Q: What does HSE06@PBE give for AgBiF4 in Pmn21, no. 31?
A: The calculated smallest direct gap is 4.104 eV.